{"formula": "zirconium(II) iodide", "sg": "No. 160", "xc": "diffusion Monte Carlo on cohesion (with LDA's fixed nodes)", "cohesive energy E_coh from diffusion quantum Monte Carlo [eV/atom]": 3.94}
{"formula": "Ru2ZnSi2", "sg": "I4/mmm", "xc": "r²SCAN", "formation energy from the elements [eV/atom]": -0.26}
{"formula": "ordered Hg0.5Cd0.5S", "sg": "No. 160", "xc": "r2SCAN+rVV10", "density [g/cm³]": 6.18, "E_compound − E_competing phases [meV/atom]": 25, "atomisation energy per atom [eV/atom]": 2.55}
{"formula": "LiMnAs", "sg": "No. 216", "xc": "r²SCAN", "density [g/cm³]": 4.20, "E_compound − E_competing phases [meV/atom]": -77, "atomisation energy per atom [eV/atom]": 3.22, "experiment": "LiMnAs (LiMnP type, P4/nmm): density 4.02 g/cm³ (measured density)"}